Calculated properties

We ran transition-state theory on rev-vdW-DF2//r2SCAN+rVV10 on the reaction OH* + iPrOH → OiPr* + H2O (iPrOH = isopropanol) on a-Al₂O₃ (7.2 OH/nm²) (supercell area 1.11 nm², p_gas = 10 Pa) (remark: this method missed its lab check on sticking probabilities; one patch of a glass that a learned potential made; the slab has a lower form) and found that its log10 of the net rate per site in s⁻¹, ignoring competing reactions (150 °C) is 1.0, its log10 of the net rate per site in s⁻¹, ignoring competing reactions (250 °C) is 0.7, its log10 of the net rate per site in s⁻¹, ignoring competing reactions (350 °C) is 0.5 and its log10 of the net rate per site in s⁻¹, ignoring competing reactions (450 °C) is 0.3.
We ran PBE0-D3(BJ) on the gas-phase reaction Ir(hfac)3 + H2O → Ir(OH)(hfac)2 + Hhfac (hfac: hexafluoroacetylacetonato) (remark: not checked against measurements) and found that its reaction enthalpy at 298 K is 185.6 kJ/mol and its reaction entropy at 298 K and 1 bar is 79 J/(mol K).